DFT results

YFe4Sn6 [I-42m] | PBEsol+DMFT | maximum dynamically screened moment of a d shell in the paramagnetic state: 1.046 μ_B | max. instantaneous d moment: 2.013 μ_B | mass enhancement m*/m: 2.460
AgCu2 [C2/m] | r²SCAN+SOC | average DOS within approximately ±0.4 eV of the Fermi level: 0.294 states/eV per atom
MnOF2(010) surface [P21/c], 7.4 Å thick film | PBEsol | average DOS within approximately ±0.2 eV of the Fermi level: 0.224 states/eV per atom | spin polarisation in the vicinity of the Fermi level: 100 % | highest spin moment of any atom: 3.490 μ_B
InGa7As8 [Pm], neutral In-on-Ga antisite (site 2 of 7), 32-atom cell, from the pure elements | vdW-DF-cx (remark: doubtful: it includes the strain energy of another functional's geometry) | formation energy: 0.48 eV
SrIrRhO6 [P312] | r²SCAN (remark: doubtful) | E_form: -1.40 eV per atom
ordered Al0.5Ga0.5Ge2Sb [I-4] | r²SCAN | B_0: 58 GPa
Al2Se3(110) surface [Imm2], 18.1 Å thick film | HSE06 | γ_surf: 0.39 J/m^2
TaNb11, (001) film, approx. thickness 15 Å, Cr instead of the outermost Nb | PBEsol | work function φ: 3.89 eV
Li3CeBi2 [P-3m1] | PBEsol | E_form: -0.65 eV per atom
ordered CuI2Br0.5Cl0.5 [Pm] | SevenNet-l3i5 (machine-learned potential) | G_Hill: 4.75 GPa | E_Hill: 12.78 GPa | highest Γ-point phonon frequency of the simulation cell: 175.0 cm^-1 | energy of mixing ΔE_mix (reference states: CuI2Br and CuI2Cl, both in space group P21/m): 1.072 meV per atom | Poisson's ratio (Hill): 0.344 | polycrystalline longitudinal sound velocity: 2.076 km s⁻¹
Fe4Pt3Pd [P4/mmm] | PBEsol | average DOS within approximately ±0.4 eV of the Fermi level: 0.767 states/eV per atom | spin polarisation in the vicinity of the Fermi level: -34.60 % | highest spin moment of any atom: 2.923 μ_B
Ti5Ru4Rh [P4/mmm] | PBEsol | average DOS within approximately ±0.2 eV of the Fermi level: 0.400 states/eV per atom